Computed values

r²SCAN on HSE06 geometries predicts that the S–Ga complex (S<sub>C</sub>–Ga<sub>Si</sub>) in 4H-SiC (4H polytype, charge 0, spin 1/2, on the hexagonal site of C and the hexagonal site of Si, about C1 symmetry, nucleus: C with 4 Si at 1.84 to 1.89 Å, 1.84 Å from the atom with the most spin) (remark: may not be the lowest state of this charge; the cell is far too small for this state; sensitive to the k-mesh; rough, as it's sensitive to the k-mesh; in a test radical the isotropic part was over 25% off the all-electron value) has an isotropic ¹³C hyperfine coupling a of 42.5 MHz and an axial ¹³C hyperfine coupling b (A∥ = a + 2b) of -0.70 MHz. PBEsol on HSE06 geometries gives the Zr–C complex (Zr<sub>Al</sub>–C<sub>Al</sub>) in alpha-Al<sub>2</sub>O<sub>3</sub> (space group R-3c, no. 167) (charge -1, spin 1/2, about C1 symmetry, nucleus: C with 1 O at 1.28 Å and 1 Zr at 2.24 Å, part of the defect and with the most spin) (remark: this charge is never the stable one) an isotropic ¹³C hyperfine coupling a of 177 MHz, an axial ¹³C hyperfine coupling b (A∥ = a + 2b) of 70.8 MHz and a net spin on the atom (in its Voronoi cell) of 0.638 electrons. PBEsol on HSE06 geometries gives the Be–B complex (Be<sub>C</sub>–B<sub>C</sub>) in C (space group Fd-3m, no. 227) (charge 0, spin 1/2, about Cs symmetry, nucleus: C with 3 C at 1.50 to 1.52 Å and 1 Be at 1.68 Å, with the most spin) (remark: probably depends on the cell's size) an isotropic ¹³C hyperfine coupling a of 23.6 MHz, an axial ¹³C hyperfine coupling b (A∥ = a + 2b) of 20.6 MHz and a net spin on the atom (in its Voronoi cell) of 0.161 electrons. r²SCAN on HSE06 geometries gives C on N's site next to interstitial H in h-BN (space group P63/mmc) (at the measured lattice, charge -1, spin 1/2, about C3v symmetry, nucleus: C with 1 H at 1.29 Å and 3 B at 1.51 Å, part of the defect, 1.29 Å from the atom with the most spin) (remark: this charge is never the stable one; in a test radical the isotropic part was over 25% off the all-electron value) an isotropic ¹³C hyperfine coupling a of 95.3 MHz and an axial ¹³C hyperfine coupling b (A∥ = a + 2b) of 4.34 MHz. r²SCAN on HSE06 geometries gives the Mg–C complex (Mg<sub>Hf</sub>–C<sub>O</sub>) in baddeleyite-type HfO<sub>2</sub> (charge 0, spin 1, on the O site with 3 Hf at a mean 2.08 Å, about C1 symmetry, nucleus: C with 1 O at 1.33 Å, 3 Hf at 2.34 to 2.74 Å and 1 Mg at 2.36 Å, part of the defect and with the most spin) (remark: the ground state is unsure; in a test radical the isotropic part was over 25% off the all-electron value) an isotropic ¹³C hyperfine coupling a of 105 MHz and an axial ¹³C hyperfine coupling b (A∥ = a + 2b) of -33.0 MHz.